Computed values

Task: estimate the rev-vdW-DF2 result for SrLaC12 (P4/mmm).
Answer: density of states within about 0.4 eV of the Fermi level 0.645 states/eV per atom

Q: What does PBE+D3 give for I (Fmmm, no. 69)?
A: The density of states within about 0.4 eV of the Fermi level is 0.547 states/eV per atom and the highest zone-centre vibration of the computed cell is 145.7 cm⁻¹.

Task: estimate the DFT (LDA) result for thiospinel V2CuS4 (at 1.5 GPa).
Answer: density of states within about 0.4 eV of the Fermi level 0.880 states/eV per atom and largest spin moment on one atom 0.000 μB

Q: What does DFT (PBEsol) give for Mo3O (P-31c, no. 163) (at 4.5 GPa)?
A: The density of states within about 0.4 eV of the Fermi level is 0.796 states/eV per atom.